Compound & Space group & Method & Remark & Result \\
\hline
Ni2PdSn & P4/mmm & PET-OMAD-S (machine-learned potential) & - & θD from the mean sound velocity 365.6 K \\
InMnVF6 & P312 & DFT-PBEsol & without LO-TO splitting & maximum zone-center phonon frequency (no LO-TO splitting) 471 cm^-1 \\